{"formula": "In-Zn-O in the amorphous phase (In:Zn at. ratio 1:1)", "case": "O atom (bonded to 4 In; 3.01 Å from the defect) at an O vacancy with one H 4.6 Å away (charge -1; as H on metal; the missing O was bonded to 3 In and 1 Zn; the metals nearest to the vacant site are In at 1.7 Å, In at 2.3 Å, In at 2.5 Å, In at 2.5 Å and Zn at 3.5 Å)", "xc": "HSE06 on r2SCAN geometries", "remark": "such values missed their lab check; a learned potential made the glass; it may ionize in a larger cell; metals trap two of the electrons, and in HSE06 such forms are almost never as stable as charge +1", "quadrupole coupling C_Q of ¹⁷O [MHz]": 1.79}
{"formula": "amorphous In-Ga-Zn oxide (In:Ga:Zn = 5:1:3)", "case": "O atom (bonded to 1 In, 1 Ga and 2 Zn at 1.87 to 2.24 Å), defect-free, quenched sample 6", "xc": "DFT-r2SCAN", "remark": "such values missed their lab check; a learned potential made the glass", "quadrupole coupling C_Q of ¹⁷O [MHz]": -1.95, "field-gradient asymmetry η": 0.46}
{"formula": "In-Ga-O in the amorphous phase (In:Ga at. ratio 1:1)", "case": "O atom (bonded to 1 In and 2 Ga; 1.79 Å from the defect) at an O vacancy holding one H (charge +1; as H on metal; the missing O was bonded to 1 In and 2 Ga; nearest metals Ga at 1.6 Å, In at 2.1 Å, Ga at 2.1 Å, In at 3.5 Å and Ga at 3.7 Å)", "xc": "LAK on r2SCAN geometries", "remark": "such values missed their lab check; a learned potential made the glass", "quadrupole coupling C_Q of ¹⁷O [MHz]": 5.42}
{"formula": "In-Zn-O in the amorphous phase (In:Zn at. ratio 1:5)", "case": "O atom (bonded to 4 Zn; 2.90 Å from the defect) at interstitial H (charge -1; as H on metal; nearest metals Zn at 1.6 Å, Zn at 1.9 Å, Zn at 2.1 Å, Zn at 3.0 Å and Zn at 3.1 Å)", "xc": "HSE06 on r2SCAN geometries", "remark": "such values missed their lab check; a learned potential made the glass; usually not the lowest form at this charge", "quadrupole coupling C_Q of ¹⁷O [MHz]": -1.92}
{"formula": "In-Zn-O in the amorphous phase (In:Zn at. ratio 2:1)", "case": "O atom (bonded to 3 In; 3.03 Å from the defect) at an O vacancy holding one H (charge +1; as H on metal; the missing O was bonded to 3 In and 1 Zn; nearest metals In at 2.1 Å, Zn at 2.4 Å, In at 2.6 Å, In at 2.7 Å and In at 3.0 Å)", "xc": "HSE06 on r2SCAN geometries", "remark": "such values missed their lab check; a learned potential made the glass; includes a lasting rearrangement of the glass", "quadrupole coupling C_Q of ¹⁷O [MHz]": 5.79}
{"formula": "amorphous indium gallium zinc oxide with an atomic ratio of In:Ga:Zn = 2:1:2", "case": "O atom (bonded to 1 Ga and 2 Zn; 1.93 Å from the defect) at an O vacancy (charge +2; the missing O was bonded to 1 In and 3 Zn; nearest metals Zn at 1.9 Å, Zn at 2.4 Å, Zn at 2.4 Å, In at 2.6 Å and Zn at 3.1 Å)", "xc": "LAK on r2SCAN geometries", "remark": "such values missed their lab check; a learned potential made the glass", "quadrupole coupling C_Q of ¹⁷O [MHz]": 3.82}
{"formula": "Ga-Zn-O in the amorphous phase (Ga:Zn at. ratio 5:1)", "case": "O atom (bonded to 2 Ga and 1 Zn; 2.41 Å from the defect) at an O vacancy (charge 0; the missing O was bonded to 2 Ga and 1 Zn; nearest metals Ga at 1.4 Å, Ga at 1.6 Å, Zn at 2.3 Å, Ga at 2.8 Å and Ga at 3.2 Å)", "xc": "HSE06 on r2SCAN geometries", "remark": "such values missed their lab check; a learned potential made the glass", "quadrupole coupling C_Q of ¹⁷O [MHz]": 5.98}
{"formula": "amorphous In-Ga-Zn oxide (In:Ga:Zn = 4:1:1)", "case": "O atom (bonded to 3 In at 2.23 Å), defect-free, quenched sample 7", "xc": "DFT-r2SCAN", "remark": "such values missed their lab check; a learned potential made the glass", "quadrupole coupling C_Q of ¹⁷O [MHz]": 3.34, "field-gradient asymmetry η": 0.86}
{"formula": "In-Zn-O in the amorphous phase (In:Zn at. ratio 1:3)", "case": "O atom (bonded to 1 In and 3 Zn; 3.34 Å from the defect) at an O vacancy holding one H (charge +1; as H on metal; the missing O was bonded to 4 Zn; nearest metals Zn at 1.9 Å, Zn at 2.0 Å, Zn at 2.0 Å, Zn at 3.0 Å and Zn at 3.5 Å)", "xc": "HSE06 on r2SCAN geometries", "remark": "such values missed their lab check; a learned potential made the glass", "quadrupole coupling C_Q of ¹⁷O [MHz]": -1.93}
{"formula": "amorphous In-Ga oxide (In:Ga = 1:5)", "case": "O atom (bonded to 2 In and 2 Ga; 2.61 Å from the defect) at an O vacancy holding one H (charge -1; as H on metal; the missing O was bonded to 4 Ga; nearest metals Ga at 1.4 Å, Ga at 1.8 Å, Ga at 2.3 Å, Ga at 2.5 Å and Ga at 3.3 Å)", "xc": "DFT-r2SCAN", "remark": "such values missed their lab check; a learned potential made the glass; it may ionize in a larger cell; metals trap two of the electrons, and in HSE06 such forms are almost never as stable as charge +1", "quadrupole coupling C_Q of ¹⁷O [MHz]": 2.79, "field-gradient asymmetry η": 0.27}
{"formula": "amorphous indium gallium zinc oxide with an atomic ratio of In:Ga:Zn = 1:2:1", "case": "O atom (bonded to 2 Ga and 1 Zn; to 3 Ga and 1 Zn without the defect; 2.26 Å from the defect) at an O vacancy (charge +2; the missing O was bonded to 1 In, 2 Ga and 1 Zn; nearest metals In at 2.2 Å, Ga at 2.3 Å, Ga at 2.3 Å, Zn at 2.4 Å and Ga at 3.2 Å)", "xc": "DFT-r2SCAN", "remark": "such values missed their lab check; a learned potential made the glass; includes a lasting rearrangement of the glass", "quadrupole coupling C_Q of ¹⁷O [MHz]": 5.37, "field-gradient asymmetry η": 0.31}
{"formula": "Ga-Zn-O in the amorphous phase (Ga:Zn at. ratio 1:1)", "case": "O atom (neighbours Ga at 1.80 Å (which has 4 O), Ga at 1.89 Å (5 O), Zn at 1.99 Å (5 O); 2.7 Å from the defect) at interstitial H (charge -1; as H on metal; nearest metals Ga at 1.6 Å, Ga at 2.5 Å, Zn at 2.7 Å, Ga at 2.8 Å and Zn at 3.0 Å)", "xc": "DFT-r2SCAN", "remark": "such values missed their lab check; a learned potential made the glass; usually not the lowest form at this charge; includes a lasting rearrangement of the glass", "quadrupole coupling C_Q of ¹⁷O [MHz]": 4.09, "field-gradient asymmetry η": 0.72}
{"formula": "amorphous indium gallium zinc oxide with an atomic ratio of In:Ga:Zn = 10:1:1", "case": "O atom (bonded to 2 In, 1 Ga and 1 Zn; 2.91 Å from the defect) at an O vacancy holding one H (charge -1; as H on metal; the missing O was bonded to 2 In and 1 Ga; nearest metals In at 1.6 Å, In at 2.1 Å, Ga at 2.4 Å, Zn at 3.6 Å and In at 3.9 Å)", "xc": "LAK on r2SCAN geometries", "remark": "such values missed their lab check; a learned potential made the glass; it may ionize in a larger cell; metals trap two of the electrons, and in HSE06 such forms are almost never as stable as charge +1", "quadrupole coupling C_Q of ¹⁷O [MHz]": 1.68}
{"formula": "amorphous indium gallium zinc oxide with an atomic ratio of In:Ga:Zn = 5:1:6", "case": "O atom (bonded to 2 In and 2 Zn; 3.87 Å from the defect) at interstitial H (charge -1; as a hydroxyl; nearest metals Zn at 2.5 Å, Zn at 2.6 Å, Ga at 2.6 Å, Zn at 2.7 Å and Zn at 3.0 Å)", "xc": "LAK on r2SCAN geometries", "remark": "such values missed their lab check; a learned potential made the glass; it may ionize in a larger cell; metals trap two of the electrons, and in HSE06 such forms are almost never as stable as charge +1; includes a lasting rearrangement of the glass; the sign means little, as η is near 1", "quadrupole coupling C_Q of ¹⁷O [MHz]": -2.69}
{"formula": "amorphous Ga2O3", "case": "O atom (bonded to 3 Ga; 2.51 Å from the defect) at interstitial H (charge -1; as H on metal; nearest metals Ga at 1.6 Å, Ga at 1.8 Å, Ga at 2.8 Å, Ga at 2.9 Å and Ga at 3.0 Å)", "xc": "LAK on r2SCAN geometries", "remark": "such values missed their lab check; a learned potential made the glass; usually not the lowest form at this charge", "quadrupole coupling C_Q of ¹⁷O [MHz]": 5.62}
{"formula": "In-Zn-O in the amorphous phase (In:Zn at. ratio 1:2)", "case": "O atom (bonded to 2 In and 2 Zn; 3.27 Å from the defect) at an O vacancy (charge 0; the missing O was bonded to 4 Zn; nearest metals Zn at 1.6 Å, Zn at 1.7 Å, Zn at 1.8 Å, Zn at 2.4 Å and Zn at 3.4 Å)", "xc": "HSE06 on r2SCAN geometries", "remark": "such values missed their lab check; a learned potential made the glass", "quadrupole coupling C_Q of ¹⁷O [MHz]": 1.92}